{"formula": "Ca2Ag6Zn11", "sg": "R-3m", "xc": "r²SCAN", "magnetic moment [μB/atom]": 0.0}